Computed values

Mo₅B₃ [Fmmm] by DFT-HSE06 -> DOS within ~0.4 eV of E_F 0.413 states/eV per atom
Pd₃NiSe₆ [R3], point defect Br(Se) (site 1 of 2), substitution level 1/24 by r2SCAN+rVV10 (remark: doubtful) -> DOS within ~0.4 eV of E_F 0.480 states/eV per atom
Ca₂Cu₃Ge [P6₃/mmc] by DFT-r2SCAN -> DOS within ~0.4 eV of E_F 0.392 states/eV per atom
Ta₄W₃Mo₄ [C2/m] by HSE12s -> DOS within ~0.4 eV of E_F 0.463 states/eV per atom
Mg₇InCu₂Ga₂ [I2₁2₁2₁], large pair separation by DFT-PBEsol -> DOS within ~0.4 eV of E_F 0.365 states/eV per atom
VNiP [P-62m], Fe substituting for Ni, 1 in 9 by DFT-HSE06 (remark: doubtful: the average over energy may be far from the value at the Fermi level itself, and can even change the other way) -> DOS within ~0.4 eV of E_F 0.459 states/eV per atom
Ti4CoZn3 [P4/mmm] by DFT (LDA) -> DOS within ~0.4 eV of E_F 0.945 states/eV per atom
ZnCr₂Te₄ [Fd3̄m] by vdW-DF2 -> DOS within ~0.4 eV of E_F 0.208 states/eV per atom, spin polarisation of the electronic states near the Fermi level 72.96 %, highest spin magnetic moment among all atomic sites 3.305 μ_B
CaTi₂O₄ [Cmcm], point defect P(O) (next to 2 Ca and 3 Ti), substitution level 1/24 by DFT-r2SCAN -> DOS within ~0.4 eV of E_F 0.421 states/eV per atom
MgHf₄S₈ [C2/m], neutral point defect V(Hf) (site 2 of 2), periodic cell with 26 atoms by AM05 -> DOS within ~0.4 eV of E_F 0.035 states/eV per atom
Sn₃Si₃C₂ [Pmm2] by DFT-r2SCAN -> DOS within ~0.4 eV of E_F 0.153 states/eV per atom
Y3In4 [R-3] by mBEEF -> DOS within ~0.4 eV of E_F 0.624 states/eV per atom
CaPt₄Al₆ [P6̄m2], neutral point defect Al(Pt) (10-fold site), periodic cell with 66 atoms by DFT-PBEsol -> DOS within ~0.4 eV of E_F 0.365 states/eV per atom
La₂Pd₄GaAs₃ [C222], point defect Au(Pd) (site 3 of 3), substitution level 1/12 by r2SCAN+D3(BJ)-ATM -> DOS within ~0.4 eV of E_F 0.425 states/eV per atom
Ge₃Si₆C [Imm2], neutral point defect V(Ge) (site 3 of 3), periodic cell with 50 atoms by DFT (LDA) (remark: doubtful: the average over energy may be far from the value at the Fermi level itself, and can even change the other way) -> DOS within ~0.4 eV of E_F 0.079 states/eV per atom
Y₂Pd₆P₃ [P31m], neutral point defect Pᵢ, periodic cell with 33 atoms by r2SCAN-L -> DOS within ~0.4 eV of E_F 0.414 states/eV per atom